DFT results

Al-site Mo at the commensurate RuAl(110)/TaN(0001) heterointerface, with TaN in the WC structure type and Ta-terminated, one solute atom per 1.51 nm², matched at 6:10 surface cells, rotated by 24.7°, TaN strained by 1.6% and -0.5%
functional: DFT (r2SCAN)
remark: not checked against measurements; an idealized interface, with no sites tried inside the TaN; its electronic state is unsure; the host has moments that may be an artifact; the conductor would break within itself first
free-surface segregation energy from a substitutional site in bulk RuAl (negative if bound) (solute on the RuAl fracture surface): -0.13 eV